Task: estimate the PET-OMat-S (machine-learned potential) result for InHf2N2 in #10 (remark: doubtful: it includes the strain energy of another functional's geometry).
Answer: energy of mixing from In3N2 and Hf3N2 in the R-3m structure -206.1 meV/atom